formula, system, theory, remark, result
reaction Al(CH3)* → Al* + CH3* on Al-terminated Al3Ta(110) precovered with 9.3 C per nm², lateral cell area: 1.4 nm², harmonic transition-state theory on optB88-vdW//rev-vdW-DF2, "the same calculation in rev-vdW-DF2 missed its lab check on clean surfaces' barriers; the surface itself rearranges; the layer rearranges into a lower form than its reference; the layer has a lower arrangement that the search missed; counts from the reactant's rearranged layer; the top may be too high, as its layer is in a higher form than the reactant's; the search may have missed a lower arrangement of the layer; may include a further rebuilding of the surface", log10(kf/s⁻¹) at 200 °C 11.3; log10(kf/s⁻¹) at 300 °C 11.4; log10(kf/s⁻¹) at 400 °C 11.5
transfer of one iodine atom from adsorbed Al(acac)I2 to the Al/Ir-terminated IrAl(110) surface to form adsorbed Al(acac)I, acac: acetylacetonate, harmonic transition-state theory on rev-vdW-DF2, this method missed its lab check on barriers, "log10(kf/s⁻¹) at 200 °C 11.6; log10(kf/s⁻¹) at 300 °C 11.7; log10(kf/s⁻¹) at 400 °C 11.9; log₁₀(k_−1/s⁻¹), reverse step, per site with θ = 1 for each reacting adsorbate, T = 300 °C 5.4; log10 of the reactive sticking coefficient at 300 °C 0.0"
elementary step *CH2CHCHC → *CHCHCHC + *H on the Ni/Si-terminated (010) facet of NiSi in the cell setting with b < a < c, -, harmonic transition-state theory on RPBE//rev-vdW-DF2, -, log10(kf/s⁻¹) at 200 °C 4.5; log10(kf/s⁻¹) at 300 °C 6.1; log10(kf/s⁻¹) at 400 °C 7.1
the reaction Cu(dmap)* → Cu(CH3N(CH2)CH2CH(CH3)O)* + H* on Al/Cu-terminated θ-CuAl2(101), dmap: 1-dimethylamino-2-propoxide, harmonic transition-state theory on optB88-vdW//rev-vdW-DF2, the same calculation in rev-vdW-DF2 missed its lab check on barriers, log10(kf/s⁻¹) at 200 °C -4.9; log10(kf/s⁻¹) at 300 °C -1.6; log10(kf/s⁻¹) at 400 °C 0.7
elementary step CH3CH2OH* → CH3CH2O* + H* on CH2CHCH2-covered Ru(0001) with 2.9 preadsorbed CH2CHCH2 per nm², lateral cell area: 1.02 nm², harmonic transition-state theory on optB88-vdW//rev-vdW-DF2, the same calculation in rev-vdW-DF2 missed its lab check on clean surfaces' barriers, "log10(kf/s⁻¹) at 200 °C 9.8; log10(kf/s⁻¹) at 300 °C 10.2; log10(kf/s⁻¹) at 400 °C 10.5; log₁₀(k_−1/s⁻¹), reverse step, per site with θ = 1 for each reacting adsorbate, T = 300 °C 3.9"
AlH(CH3)2F* → AlH(CH3)F* + CH3* on Al/Ru-terminated RuAl(110), -, harmonic transition-state theory on r²SCAN+rVV10//rev-vdW-DF2, the same calculation in rev-vdW-DF2 missed its lab check on barriers; the slab's lower magnetic state isn't used, "log10(kf/s⁻¹) at 200 °C 10.0; log10(kf/s⁻¹) at 300 °C 10.4; log10(kf/s⁻¹) at 400 °C 10.7; log₁₀(k_−1/s⁻¹), reverse step, per site with θ = 1 for each reacting adsorbate, T = 300 °C 2.0"
HCHO(ads) → CH2(ads) + O(ads) on acetylacetonate-covered Rh(111) (1.9 ligands/nm²), "1.57 nm² cell, acac: acetylacetonate", harmonic transition-state theory on r²SCAN+rVV10//rev-vdW-DF2, the same calculation in rev-vdW-DF2 missed its lab check on clean surfaces' barriers; the slab's lower magnetic state isn't used, "log10(kf/s⁻¹) at 200 °C 1.2; log10(kf/s⁻¹) at 300 °C 3.3; log10(kf/s⁻¹) at 400 °C 4.8; log₁₀(k_−1/s⁻¹), reverse step, per site with θ = 1 for each reacting adsorbate, T = 300 °C -0.1"
the reaction MoOCl3* → MoOCl2* + Cl* on Mo(110) precovered with 14.3 Al per nm², 1.12 nm² cell, harmonic transition-state theory on RPBE//rev-vdW-DF2, "it may split as it lands; may be too fast, as any rise to the separated fragments isn't counted", log10(kf/s⁻¹) at 200 °C 11.7; log10(kf/s⁻¹) at 300 °C 11.9; log10(kf/s⁻¹) at 400 °C 12.1